Ca2InPSb [P21/m] by r2SCAN+rVV10 -> L* 72, a* 4, CIELAB b* 9, CIELAB chroma C* 9
B2Eu3S6 [C2/c], 151Eu Mössbauer spectroscopy by DFT-r2SCAN -> average isomer shift relative to EuF3 -12.5 mm/s
InY3 [P63/mmc] by DFT-r2SCAN -> unscreened Drude plasma energy 2.30 eV, lowest unscreened intraband plasma energy over electric-field directions 2.24 eV, lowest plasmon frequency 12.31 eV, quasi-static Q_LSPR (−ε1/ε2) at 633 nm 0.08, solar absorptance of an opaque sample 47 %, visible light transmittance of a 10 nm film 32 %
PRh2Y [Cmcm] by DFT-r2SCAN -> spectral reflectance R(λ) at 450 nm 51 %, spectral reflectance R(λ) at 550 nm 52 %, spectral reflectance R(λ) at 633 nm 56 %, spectral reflectance R(λ) at 650 nm 56 %